Simulation summary

Compound; Case; Functional; Remark; Result
interstitial Bi in a-SiCN:H with 39 at.% H; charge state +1, averaged over the lowest-energy site in each cell; r2SCAN; the glass is a bond-switching model; "Bader charge of Bi 0.73 e; net spin moment 0 μB"
one Bi atom on free-standing pristine monolayer 1H-WS2; where it lands; r2SCAN+rVV10; -; "Bader charge of Bi 0.10 e; Hirshfeld moment of Bi 2.68 μB; net spin moment 3 μB; shortest Bi-S distance 3.61 Å"